Simulation summary

ordered CdSe0.25Te0.75 (R3m, rhombohedral); PBEsol; 50th-percentile optical transition energy 3.913 eV